DFT results

Crystal  Space group  System  Functional  Result  observed
rock-salt LiF  -  +0.5% biaxial strain in the (111) plane  GW (G0W0 from PBE)  calculated smallest direct gap 13.43 eV  unstrained LiF (Fm-3m): band gap 13.6 eV (direct)
Ba4TeS3  Pm-3m  -  r2SCAN+D3(BJ)  volume 36 Å³ per atom  -